When the reaction Ru(Me-amd)2(CO)2* → Ru(CH3NC(CH3)NCH2)(Me-amd)(CO)2* + H* on Ru(0001) (Me-amd: N,N'-dimethylacetamidinate) is calculated with rev-vdW-DF2, the C-H bond length in the transition state (breaking bond) is 1.51 Å, the transition-state imaginary-mode wavenumber with immobile slab atoms, sign dropped is 981 1/cm, the transition-state net Bader charge of the adsorbate is -0.98 e and the zero-point energy correction to the forward activation energy is -0.17 eV.